| Crystal | Symmetry | Case | Method | Remark | Result |
|---|---|---|---|---|---|
| polar orthorhombic (Pca21) HfO2 with Ba on 6.25% of the cation sites and compensating vacancies on 3.12% of the O sites | - | (111) film at +2% biaxial strain, one quasi-random Hf30Ba2O62 cell, uniform polarization reversal with oxygen crossing the cation planes, through Pbcm | DFT-PBEsol | the same calculation in r2SCAN+rVV10 missed its lab check; real films switch at far lower fields | forward intrinsic coercive field (maximum-slope estimate from the switching path) 16.0 MV/cm; backward-switching intrinsic E_c, from the steepest gradient of the energy–polarization path 16.3 MV/cm |
| Al₇InN₈ | Cm, no. 8 | Nb_Al defect, ordered-alloy cell, site 4b, N coordination number 4, mean interatomic distance to these N atoms 1.90 Å | r2SCAN with HSE06 band edges | such peaks were too low in GaN | PL peak position for radiative hole capture by the +1 charge state 1.94 eV |
| 4H-SiC | - | N_C-Sc_Si, 4H polytype, charge 0, on the C site with 4 Si at 1.88 to 1.90 Å and the Si site with 4 C at 1.88 to 1.89 Å, atom: Sc with 3 C at 2.10 to 2.14 Å and 1 N at 2.11 Å, part of the defect | HSE06 ΔSCF on r2SCAN geometries | such values missed their lab check, which had only other elements | Sc 2p XPS chemical shift vs. Sc on the Si site (q = -1) 0.94 eV |
| amorphous In-Zn-O with In:Zn = 1:3 | - | Zn atom (bonded to 4 O; 3.22 Å from the defect) at an O vacancy (charge +2; the missing O was bonded to 2 In and 2 Zn; nearest metals Zn at 2.1 Å, Zn at 2.5 Å, In at 2.5 Å, Zn at 2.9 Å and In at 2.9 Å) | HSE06 on r2SCAN geometries | such values missed their lab check; a learned potential made the glass; includes a lasting rearrangement of the glass | ⁶⁷Zn quadrupolar coupling constant C_Q -16.3 MHz |
| amorphous In-Ga-O with In:Ga = 2:1 | - | Ga atom (bonded to 4 O; 2.69 Å from the defect) at interstitial H (charge +1; as a hydroxyl; nearest metals Ga at 2.4 Å, In at 2.6 Å, Ga at 2.7 Å, In at 2.7 Å and Ga at 2.8 Å) | DFT-r2SCAN | not checked against measurements; a learned potential made the glass; without the cell's charged background, about 0.2 eV higher per unit of positive charge; with the core hole its sign may differ | initial-state gallium 1s core-electron binding energy minus its mean value in the film without defects -0.03 eV; Ga 1s binding energy shift without final-state effects, relative to the same atom in the absence of the defect 0.21 eV |
| amorphous In-Ga oxide (In:Ga = 1:2) | - | Ga atom (bonded to 4 O; 3.10 Å from the defect) at an O vacancy (charge +2; the missing O was bonded to 3 Ga; nearest metals Ga at 2.2 Å, Ga at 2.6 Å, Ga at 2.6 Å, Ga at 3.1 Å and Ga at 3.2 Å) | LAK on r2SCAN geometries | such values missed their lab check; a learned potential made the glass; includes a lasting rearrangement of the glass | ⁷¹Ga quadrupole coupling C_Q (eQV_zz/h) 27.1 MHz |
| the reaction HCOOH* → COOH* + H* on Mo(321) precovered with 3.6 N(CH3)2 per nm² | - | 1.11 nm² cell | r2SCAN+rVV10//rev-vdW-DF2 | not checked against measurements | reaction energy with each species adsorbed separately -0.98 eV |
| NiSi | Pnma, no. 62 | added S atom, Ni-site kick-out, with the displaced Ni kept in the cell | LAK + defect scattering theory | not checked against measurements; a host atom left its site as it relaxed; another form may be the real one; another form has nearly the same energy | orientationally averaged specific residual resistivity (dilute limit) 37.0 μΩ cm per at.% |
| cubic GaSb | - | Nb_Ga defect | DD-RSH-CAM | an unsure finite-size correction; spin-orbit coupling matters here, and is left out; less sure for a partly filled d or f shell | (0/-) defect level above the top of the valence band 0.75 eV; (0/-) defect level below the bottom of the conduction band 0.26 eV |
| HCOOH adsorbed on Ir(211) precovered with 1.6 (Cp) per nm² | - | 1.82 nm² cell | rev-vdW-DF2 | this method missed its lab check on clean surfaces | chemisorption or physisorption energy (negative if bound) -1.06 eV |
| ZrHfO₄ | Pc, no. 7 | C_O-Mg_Hf, polar orthorhombic phase, Hf and Zr in alternate (001) planes, charge -1, spin 1/2, on the O site with 2 Hf and 1 Zr at a mean 2.11 Å, about C1 symmetry, nucleus: Mg with 6 O at 1.96 to 2.44 Å and 1 C at 2.33 Å, part of the defect, 2.33 Å from the atom with the most spin | DFT-HSE06 | the isotropic part lacks core polarization | ²⁵Mg A-tensor eigenvalue closest to zero 1.57 MHz; magnesium-25 hyperfine interaction along the principal axis of second-strongest coupling 2.86 MHz; magnesium-25 hyperfine interaction along the principal axis of strongest coupling 3.15 MHz |
| bare rutile TiO2(110) | - | ordered monolayer of the thiol C11H25NS (R-SH → RS* + H*, R = 11-aminoundecyl, H* on a surface anion), 5.23 molecules per nm², 2 per cell | optB88-vdW on rev-vdW-DF2 geometries | this kind of calculation missed its lab check; sensitive to the slab's thickness; such changes were mostly too negative; not every molecule is bonded to the surface; protons moved, so the layer isn't quite the equation's product | WF shift vs. uncoated substrate (flat-band vacuum-level step) -0.37 eV |
| Cl-covered Ta(110) at a coverage of 3.3 Cl atoms/nm², starting from the clean surface | - | reaction HCl(g) → Cl(surface) + 1/2 H2(g), A = 0.92 nm² per surface cell | RPBE//r2SCAN+rVV10 | r2SCAN+rVV10 missed its lab check | coverage-averaged reaction energy, 0 → this coverage -2.06 eV |
| reactant complex of the gas-phase reaction Hf(MeCp)2(CH3)2 + Si(OH)(CH3)(OSiH3)2 → Hf(OSi(CH3)(OSiH3)2)(MeCp)2(CH3) + CH4 | - | singlet; second reactant: a molecular model of a silanol beside a methyl; surface modeled: a low-k organosilicate | ωB97M-V//ωB97X-D3(BJ) | not checked against measurements | H − H(separated reactants) at 298 K -28.9 kJ/mol |
| amorphous InGaZnO₄ slab bearing 6.9 OH per square nanometer of surface | - | band of the Al-O stretch of O bonded to Al, Ga and In (mixed with the Ga-O stretch of O bonded to Al, Ga and In; the higher in wavenumber of 2 such; one mode per cell) at the reacting site after the step O-H* + O-AlMe2* → (O)2AlMe* + CH4 (earlier: AlMe3 monomer binds at O-H and loses Me as CH4), A_cell = 1.2 nm² | rev-vdW-DF2 | one small patch, and a learned potential made the glass; the product may have lower forms | avg. bond length (stretching bonds) 1.813 Å |
| metal–ferroelectric–metal stack (Pca2_1 Hf₀.₅Zr₀.₅O₂ (001) film, ZrN (001) electrodes, short-circuited) | - | thickness: 8 cation planes, alloy: ordered, electrodes: ZrN (B1) strained to the film, model: abrupt single-domain, P reference: cubic fluorite | TASK on r2SCAN+rVV10 geometries | the same calculation in HSE06 missed its lab check | conduction-band offset from the electrode Fermi level (P away from the interface) 1.32 eV; electron Schottky barrier height with polarization pointing toward the interface 1.31 eV; hole barrier Φ_h at the interface with negative bound polarization charge 4.02 eV; hole barrier Φ_h at the interface with positive bound polarization charge 4.03 eV |
| reaction Rh(EtCp)(chd)* → Rh(chd)* + (EtCp)* on Rh(111) precovered with 1.3 (EtCp) per nm² | - | 1.57 nm² cell, chd: 1,3-cyclohexadiene | optB88-vdW//rev-vdW-DF2 | the same calculation in rev-vdW-DF2 missed its lab check on clean surfaces' barriers; the path may rise further; any barrier to entering the layer is left out; only an estimate, as no saddle converged | E_a,app (from the gas-phase reactant) -0.77 eV |
| the aqueous cleavage of the Si-Si bond of SiF3-SiH2BH3⁻ (a cluster model of boron-doped silicon) by OH⁻ | - | 3 further explicit waters, etchant at 1 mol/L, associative path | r2SCAN-D4/SMD//B3LYP-D4 | this method missed its lab check; continuum solvation is poor at so high a charge | Gibbs free energy barrier at 25 °C (largest rise from the reactants or any preceding minimum) 115.3 kJ/mol; lg(k/s⁻¹) per bond from Eyring theory at 25 °C and c(etchant) = 1 mol/L -7.4 |
| amorphous In-Zn-O with In:Zn = 1:2 | - | O atom (bonded to 2 In and 2 Zn; 3.43 Å from the defect) at an O vacancy holding two H (charge 0; as two H on metals; the missing O was bonded to 2 In and 1 Zn; nearest metals Zn at 1.8 Å, In at 1.9 Å, In at 2.4 Å, In at 3.1 Å and Zn at 3.6 Å) | LAK on r2SCAN geometries | such values missed their lab check; a learned potential made the glass | nuclear quadrupole coupling constant C_Q of ¹⁷O 1.58 MHz |
| gaseous n-C3F7OCH3 | - | name: heptafluoropropyl methyl ether | binary-encounter-Bethe (BEB) theory on G0W0 levels//ωB97X-D3(BJ) | not checked against measurements | electron-impact ionization rate constant (Maxwellian EEDF, T_e = 2 eV) 4.8e-17 m³/s; electron-impact ionization rate constant (Maxwellian EEDF, T_e = 3 eV) 7.4e-16 m³/s; electron-impact ionization rate constant (Maxwellian EEDF, T_e = 5 eV) 8.3e-15 m³/s; electron-impact ionization rate constant (Maxwellian EEDF, T_e = 10 eV) 6.7e-14 m³/s |
| Co substituting for Al at the Σ5 (310)[001] symmetric tilt grain boundary in IrAl with the CsCl structure | - | one solute per 0.85 nm² of boundary area | DFT-r2SCAN | not checked against measurements | Rice-Wang ΔW_sep per solute, most favorable free-surface site on either side of the fracture (< 0 embrittling) 0.57 eV; ΔW_sep per unit area with the solute on its preferred fracture surface, at the most stable site 0.11 J m-2; E_seg^FS (substitutional in bulk IrAl → lowest-energy site on either fracture surface, negative = bound) 0.49 eV |
| Al at the W Σ3 (111) symmetric tilt GB with [11̄0] tilt axis (bcc) | - | one solute per 0.70 nm² of boundary area | DFT-r2SCAN | not checked against measurements | solute segregation energy at the fracture surface, lowest-energy site of both surfaces, relative to a substitutional site in bulk W (negative means attraction to the surface) -1.43 eV |
| diamond cubic Si | Fd3̄m, no. 227 | Pt_Si-Cᵢ, N↑ − N↓ equivalent to 1 μB at q = +1 and 0 μB at q = 0, higher-lying local minimum at q = 0 | DD-r2SCAN | the same atoms are lower as another defect; a lower electronic state was found; such values missed their lab check | vertical luminescence energy for conduction-band electron capture, initial defect charge +1 0.65 eV; E_opt (vertical), electron photoionization to the conduction band from charge 0 0.82 eV; vertical emission energy for radiative hole capture at charge state 0 0.33 eV; optical ionization energy (vertical) for hole detrapping from charge +1 0.49 eV |
| WSi₂ | I4/mmm, no. 139 | Sc_Si defect | PBEsol on r2SCAN geometries | not checked against measurements; may not be converged with the cell's size | solution energy of Sc relative to bulk Sc and bulk Si 1.41 eV |